Crystal  Symmetry  Case  Method  Average volume per atom [Å3/atom]
Fe$_{3}$Ni$_{2}$  P4/mmm  +0.75% biaxial strain in the (100) plane  PET-OMat-S (machine-learned potential)  11
Mn$_{3}$CuAu$_{2}$Sn$_{2}$  Amm2  +1% uniaxial strain along [100]  PBE  17
ordered Hf$_{0.5}$Zr$_{0.25}$Ti$_{0.25}$S$_{2}$  P$\bar{4}$2m  at 10 GPa  MACE-MPA-0 (machine-learned potential)  19
ordered Hg$_{0.5}$Zn$_{0.5}$S$_{0.5}$Se$_{0.5}$  R3m  -  optB88-vdW  24